Calculated properties

* alpha-quartz SiO2 (P3221), P on Si's site next to interstitial O, charge 0, spin 1/2, about C2 symmetry: DD-PBE0 on HSE06 geometries total oxygen spin population 1.03 electrons, total phosphorus spin population -0.02 electrons, total silicon spin population 0.00 electrons
* interstitial Co in a-SiN:H with 20 at.% H, charge q = +1, E_F − E_VBM = E_g/2, mean of the per-cell minimum-energy sites: HSE06 on r²SCAN geometries (remark: not checked against measurements; the glass is a bond-switching model; the glass settled further in some cells) insertion energy relative to an isolated Co atom -2.25 eV
* V_O–H complex near the a-HfO2/a-SiO2 interface, within non-crystalline HfO2, 1.2 Å from interface no. 1: r2SCAN (remark: one site in one model; includes a wider rearrangement of the stack; its rebonding leaves an atom further out short of a bond; its depth differs with its charge; not checked against measurements) energy to release H to an interstitial site 3.8 Å into amorphous HfO2, Fermi level at the CBM of amorphous HfO2 0.29 eV
* Cu (Fm-3m), interstitial-substitutional C-Cl pair (Cl on the Cu site), 108-site supercell, pair separation 3.93 Å, 1 common host neighbor, C coordinated by 6 Cu: r2SCAN off-center displacement of Cl 0.18 Å
* dissociation of adsorbed CH3C(CH2)CH2 into adsorbed trimethylenemethane and H on Ru(10-15), tmm: trimethylenemethane: optB88-vdW//rev-vdW-DF2 (remark: not checked against measurements) Δ_rE for separately adsorbed species -0.25 eV
* 4H-SiC (P6_3mc), Gd_{Si}, 4H, Si(k) site, q = -1, defect concentration 1×10²⁰ cm⁻³, free-carrier scattering neglected, directionally averaged: PBEsol (partly with r²SCAN force constants) + T-matrix and Boltzmann transport (remark: the same calculation in r2SCAN missed its lab check on dopants that give free carriers; the defect's scattering is probably a little low; from a small supercell, whose images affect the defect strongly) lattice thermal conductivity at 300 K with defect scattering from force-constant changes only 180 W m-1 K-1
* β-Si3N4 (P6_3/m), Fe_{Si}, orientation-averaged, defect charge -1, spin moment 5 μ_B, concentration 1·10²⁰ cm⁻³, neglecting scattering by free electrons and holes: HSE06 (partly with r²SCAN force constants) + T-matrix and Boltzmann transport (remark: the same calculation in r2SCAN missed its lab check on dopants that give free carriers; leaves out scattering by the defect's spin or reorientation; this method makes the pure crystal's conductivity far too high) lattice thermal conductivity at 300 K with defect scattering from the mass difference only 150 W m-1 K-1
* isolated neutral Co–Nb atom pair, lowest electronic state found, unrestricted calculation: scalar-relativistic r²SCAN (remark: spin-contaminated, so the true ground state's may differ) number of spin-up minus spin-down electrons with the atoms 1 Å apart 2, number of spin-up minus spin-down electrons with the atoms 1.1 Å apart 0.00, number of spin-up minus spin-down electrons with the atoms 1.2 Å apart 0.00, number of spin-up minus spin-down electrons with the atoms 2 Å apart 2